Q: What does TASK on r²SCAN geometries give for Zn2SnO4 (P4122) with a 3.12% Ga fraction on the Zn sublattice (7.7×10²⁰ cm⁻³) (charge-neutral periodic doping, site bonded to 6 oxygen atoms, cell fixed to the undoped r2SCAN lattice, dopant site symmetry 2, no spin-orbit interaction) (remark: not checked against measurements; another form is close in energy, and other methods may prefer it)?
A: The height of the Fermi level above the conduction band bottom in the undoped crystal with the same free-electron density and a uniform neutralising background is 0.893 eV.

Q: What does TASK on r²SCAN geometries give for InSb (F-43m) with Se on 1.56% of the Sb sites (2.3×10²⁰ cm⁻³) (periodic array of neutral dopants, at the undoped r2SCAN+rVV10 lattice, no spin-orbit coupling) (remark: not checked against measurements)?
A: The rigid-band E_F − E_CBM of the pure host at equal electron concentration is 0.899 eV and the rigid-band DOS at E_F of the host at the same n-type carrier concentration is 1.9e+21 per eV per cm³.

Task: estimate the r2SCAN result for In2O3 (Ia-3) at a substitutional I doping level of 1.9×10²¹/cm³ (4.17% of O positions) (periodically repeated neutral dopants, lattice constants fixed at the undoped r2SCAN values, no SOC) (remark: not checked against measurements).
Answer: ε_F − ε_c 1.662 eV

Task: estimate the TASK on r²SCAN geometries result for MgZnO2 in space group Pmc2₁ with 3.12% Sb substitution on the Zn sublattice, 6.6×10²⁰ cm⁻³ (ordered alloy host, neutral dopants in a periodic supercell, lattice fixed at undoped r2SCAN values, C_s site, without spin-orbit coupling) (remark: not checked against measurements; another form is close in energy, and other methods may prefer it).
Answer: ε_F − ε_c 0.533 eV

Task: estimate the TASK on r²SCAN geometries result for S-doped InN (P63mc, 2.78% of N sites substituted, 8.9×10²⁰ cm⁻³) (periodically repeated neutral dopants, lattice constants fixed at the undoped r2SCAN values, no SOC) (remark: not checked against measurements).
Answer: ε_F − ε_c 1.519 eV

Task: estimate the TASK on r²SCAN geometries result for Zn2SnO4 (P4122) with a 3.12% Hf fraction on the Zn sublattice (7.7×10²⁰ cm⁻³) (r2SCAN cell dimensions of the dopant-free crystal, periodic neutral dopants on 6-coordinate sites with O ligands, spin-orbit effects excluded) (remark: not checked against measurements).
Answer: rigid-band E_F − E_CBM of the pure host at equal electron concentration 1.286 eV and rigid-band DOS at E_F of the host at the same n-type carrier concentration 2.3e+21 per eV per cm³

Task: estimate the LAK on r²SCAN geometries result for crystalline InGaZnO4 (R3m) containing 4.9×10²⁰ cm⁻³ of substitutional H on 1% of the O positions (layered host with Ga and Zn in separate planes, neutral periodic dopants, site surrounded by 1 Ga and 3 Zn, undoped r2SCAN lattice kept, no SOC) (remark: not checked against measurements).
Answer: ε_F − ε_c 0.702 eV

Q: What does r2SCAN give for Cl-substituted α-Ga2O3 (R-3c, 1.04% Cl on the O site, 6.5×10²⁰ cm⁻³) (periodically repeated neutral dopants, lattice constants fixed at the undoped r2SCAN values, no SOC) (remark: not checked against measurements)?
A: The height of the Fermi level above the conduction band bottom in the undoped crystal with the same free-electron density and a uniform neutralising background is 0.885 eV.

Task: estimate the LAK on r²SCAN geometries result for InAlP2:Te (space group P-4m2) with Te substituting 3.12% of P, [Te_P] = 6.8×10²⁰ cm⁻³ (atomically ordered alloy, neutral dopants on a regular lattice, r2SCAN cell of the dopant-free crystal, SOC off) (remark: not checked against measurements).
Answer: rigid-band E_F − E_CBM of the pure host at equal electron concentration 0.248 eV and rigid-band DOS at E_F of the host at the same n-type carrier concentration 5.2e+21 per eV per cm³

Task: estimate the LAK on r²SCAN geometries result for Zr-substituted α-Ga2O3 (R-3c) ([Zr] = 1.3×10²¹ cm⁻³, 3.12% of Ga sites) (periodically repeated neutral dopants, lattice constants fixed at the undoped r2SCAN values, no SOC) (remark: not checked against measurements).
Answer: rigid-band E_F − E_CBM of the pure host at equal electron concentration 1.258 eV and rigid-band DOS at E_F of the host at the same n-type carrier concentration 2e+21 per eV per cm³

Task: estimate the TASK on r²SCAN geometries result for F-43m BP with [Se_P] = 1.3×10²¹ cm⁻³ (3.12% of P sites) (periodically repeated neutral dopants, lattice constants fixed at the undoped r2SCAN values, no SOC) (remark: not checked against measurements).
Answer: rigid-band E_F − E_CBM of the pure host at equal electron concentration 0.318 eV and rigid-band DOS at E_F of the host at the same n-type carrier concentration 6.4e+21 per eV per cm³

Task: estimate the TASK on r²SCAN geometries result for ZnSe (F-43m) at a substitutional I doping level of 3.4×10²⁰ cm⁻³ (Se-site dopant fraction x = 1.56%) (periodically repeated neutral dopants, lattice constants fixed at the undoped r2SCAN values, no SOC) (remark: not checked against measurements).
Answer: height of the Fermi level above the conduction band bottom in the undoped crystal with the same free-electron density and a uniform neutralising background 0.770 eV

Q: What does HSE06 on r²SCAN geometries give for Zn2SnO4 (P4122) doped with 3.1×10^21 cm^-3 Cl on O sites (6.25% substitution) (periodic array of neutral dopants, site beside 3 Zn and 1 Sn, at the undoped r2SCAN lattice, no spin-orbit coupling) (remark: not checked against measurements)?
A: The height of the Fermi level above the conduction band bottom in the undoped crystal with the same free-electron density and a uniform neutralising background is 2.056 eV.

Task: estimate the TASK on r²SCAN geometries result for ZnSe (F-43m) with Al on 6.25% of the Zn sites (1.4×10²¹ cm⁻³) (periodic array of neutral dopants, at the undoped r2SCAN lattice, no spin-orbit coupling) (remark: not checked against measurements).
Answer: rigid-band E_F − E_CBM of the pure host at equal electron concentration 1.207 eV and rigid-band DOS at E_F of the host at the same n-type carrier concentration 6.3e+21 per eV per cm³

Q: What does r2SCAN give for crystalline InGaZnO4 (R3m) containing 4.9×10²⁰ cm⁻³ of substitutional Nb on 4% of the Ga positions (periodically doped crystal, Ga and Zn segregated by layer, neutral dopants in a C_s configuration, cell held at the pristine r2SCAN size and shape, no spin-orbit interaction) (remark: not checked against measurements)?
A: The height of the Fermi level above the conduction band bottom in the undoped crystal with the same free-electron density and a uniform neutralising background is 1.140 eV.

Q: What does r2SCAN give for ZnTe (F-43m) at a substitutional Cl doping level of 2.8×10²⁰ cm⁻³ (Te-site dopant fraction x = 1.56%) (neutral dopants in a periodic supercell, lattice constants fixed at the undoped r2SCAN+rVV10 values, without SOC) (remark: not checked against measurements; the sampled k-points may miss some valleys)?
A: The height of the Fermi level above the conduction band bottom in the undoped crystal with the same free-electron density and a uniform neutralising background is 0.485 eV.

Task: estimate the r2SCAN result for crystalline InGaZnO4 (R3m) containing 7.7×10²⁰ cm⁻³ of substitutional W on 6.25% of the Ga positions (Ga and Zn on distinct layers, neutral supercell dopants, host r2SCAN lattice constants, 3m site symmetry, SOC neglected) (remark: not checked against measurements; another form is close in energy, and other methods may prefer it).
Answer: height of the Fermi level above the conduction band bottom in the undoped crystal with the same free-electron density and a uniform neutralising background 1.003 eV

Q: What does TASK on r²SCAN geometries give for F-43m AlAs with [S_As] = 1.4×10²¹ cm⁻³ (6.25% of As sites) (periodically repeated neutral dopants, lattice constants fixed at the undoped r2SCAN values, no SOC) (remark: not checked against measurements)?
A: The rigid-band E_F − E_CBM of the pure host at equal electron concentration is 0.521 eV and the rigid-band DOS at E_F of the host at the same n-type carrier concentration is 4.7e+21 per eV per cm³.

Q: What does r2SCAN give for cubic SiC (3C, F-43m) doped with 7.6×10²⁰ cm⁻³ S (1.56% of the Si sites) (periodically repeated neutral impurity with -43m point symmetry, at the pure host's r2SCAN lattice constants, SOC not included) (remark: not checked against measurements; another form is close in energy, and other methods may prefer it)?
A: The height of the Fermi level above the conduction band bottom in the undoped crystal with the same free-electron density and a uniform neutralising background is 0.644 eV.

Q: What does r2SCAN give for Cl_O-doped TiO2 anatase (I41/amd) at 0.781% O-site occupancy (4.6×10^20 cm^-3) (neutral-dopant supercell, cell held at the pristine r2SCAN lattice, mirror-only site symmetry, spin-orbit coupling omitted) (remark: not checked against measurements; another form is close in energy, and other methods may prefer it)?
A: The rigid-band E_F − E_CBM of the pure host at equal electron concentration is 0.213 eV and the rigid-band DOS at E_F of the host at the same n-type carrier concentration is 3.6e+21 per eV per cm³.

Task: estimate the TASK on r²SCAN geometries result for Zn2SnO4 (P4122) with a 3.12% Ti fraction on the Zn sublattice (7.7×10²⁰ cm⁻³) (r2SCAN cell dimensions of the dopant-free crystal, periodic neutral dopants on 6-coordinate sites with O ligands, spin-orbit effects excluded) (remark: not checked against measurements).
Answer: ε_F − ε_c 0.887 eV

Task: estimate the r2SCAN result for cubic BN (F-43m) containing 1.3×10²¹ cm⁻³ substitutional O on N sites (1.56% site fraction) (periodically repeated neutral dopants, lattice constants fixed at the undoped r2SCAN values, no SOC) (remark: not checked against measurements; the Fermi level is uncertain).
Answer: ε_F − ε_c 0.322 eV

Q: What does LAK on r²SCAN geometries give for Hf-substituted α-Ga2O3 (R-3c) ([Hf] = 1.3×10²¹ cm⁻³, 3.12% of Ga sites) (periodically repeated neutral dopants, lattice constants fixed at the undoped r2SCAN values, no SOC) (remark: not checked against measurements)?
A: The rigid-band E_F − E_CBM of the pure host at equal electron concentration is 1.258 eV and the rigid-band DOS at E_F of the host at the same n-type carrier concentration is 2e+21 per eV per cm³.

Task: estimate the r2SCAN result for rutile GeO2 (P42/mnm) containing 7.5×10²⁰ cm⁻³ substitutional F on O sites (1.04% site fraction) (periodically repeated neutral dopants, lattice constants fixed at the undoped r2SCAN values, no SOC) (remark: not checked against measurements).
Answer: ε_F − ε_c 0.888 eV